Simulation summary

compound	space group	method	result
Ta2NbP3	P-6	WC	electronic DOS in a window of about ±0.2 eV centered on the Fermi energy 0.401 states/eV per atom
face-centered cubic elemental lithium	-	revPBE	electronic DOS in a window of about ±0.2 eV centered on the Fermi energy 0.499 states/eV per atom; Fermi velocity averaged over the Fermi surface 8.048 10⁵ m/s